DFT results

CaSc₂TiO₆ (R3, #146) by r2SCAN meta-GGA → elastic stiffness C15 14.2 GPa
Ca₂Ag₂Au₃ (C2/m, #12) by r2SCAN meta-GGA → elastic stiffness C44 30.8 GPa, elastic stiffness C55 20.7 GPa, elastic stiffness C66 26.9 GPa, elastic stiffness C15 -2.5 GPa, elastic stiffness C25 2.9 GPa, elastic stiffness C35 6.7 GPa
Nb₈Ga (Fmmm, #69) by r2SCAN meta-GGA → elastic stiffness C11 245 GPa, elastic stiffness C12 141 GPa, elastic stiffness C13 135 GPa, elastic stiffness C22 233 GPa, elastic stiffness C23 143 GPa, elastic stiffness C33 240 GPa
K2ZnCr4O14·2H2O (P-1) by r2SCAN meta-GGA → elastic stiffness C45 -5.1 GPa, elastic stiffness C46 -1.6 GPa, elastic stiffness C56 0.5 GPa
Sr₂In₅Sn (I4mm, #107) by r2SCAN meta-GGA → elastic stiffness C11 79.1 GPa, elastic stiffness C12 15.6 GPa, elastic stiffness C13 21.1 GPa, elastic stiffness C33 34.8 GPa, elastic stiffness C44 18.5 GPa, elastic stiffness C66 28.0 GPa
CaZnGa (C2/m) by r2SCAN meta-GGA → elastic stiffness C46 11.0 GPa
Ba2Ag2Al3 (C2/m) by r2SCAN meta-GGA → elastic stiffness C46 0.7 GPa
Zr₃ZnIn₂ (P4/mmm, #123) by r2SCAN meta-GGA → elastic stiffness C11 158 GPa, elastic stiffness C12 69.6 GPa, elastic stiffness C13 79.9 GPa, elastic stiffness C33 148 GPa, elastic stiffness C44 76.4 GPa, elastic stiffness C66 40.1 GPa